Simulation summary

crystal  symmetry  system  theory  remark  result
Hf3O8Zr  P-4m2, No. 115  -  PET-MAD-S 1.6 (machine-learned potential)  -  V/N 11 Å³ per atom
La2O6SnTi  R-3, No. 148  -  DFT (PBEsol)  doubtful  harmonic mean of the directional hole effective masses 0.666 m_0
GeO4Sn  Cmmm, No. 65  uniaxial strain ε = +2.4% along [010]  HSE06@PBE  -  calculated lowest direct bandgap 2.683 eV
ScZnInO4  R3m  -  DFT-LDA  -  formation energy -2.5 eV per atom
CuGaSiO4  Cc  +1.5% biaxial strain in the (001) plane  DFT (PBE)  -  cell length a 6.138 Å; b lattice parameter 10.89 Å; c 5.729 Å; crystal density 4.432 g/cc; average distance from each atom to its closest neighbor 1.709 Å; shortest center-to-vertex distance in the Ga coordination polyhedron 1.849 Å
PtAu  R-3m  -  DFT (PBEsol)  doubtful  c 14.04 Å
HfTi2Ni2Si3  Pm  -  LAK  -  V/N 15 Å³ per atom
CaHfO2S  P4/mmm, No. 123  at p = 6 GPa  DFT (PBE)  -  lowest zone-centre optic mode frequency (negative when imaginary) -219.9 cm-1
CoNiSi4  R-3m  -  DFT (PBEsol)  -  cell length a 3.769 Å; c 18.51 Å; crystal density 5.032 g/cc; average distance from each atom to its closest neighbor 2.291 Å
CoMo2  Fm-3m, No. 225  -  DFT-LDA  -  electronic density of states near the Fermi level (within about 0.2 eV) 1.233 states/eV per atom
Y3In2Al3N8  Cm  -  PET-OMAD-S (machine-learned potential)  -  shear modulus (VRH average) 91.45 GPa; E_Hill 230.8 GPa; Poisson's ratio (Voigt–Reuss–Hill average) 0.262; vL (polycrystal) 6.808 km s⁻¹; transverse elastic wave velocity in the polycrystal 3.866 km s⁻¹; Debye temperature from elastic wave velocities 563.8 K
CSn  P63mc, No. 186  -  DFT (PBEsol)  -  V/N 16 Å³ per atom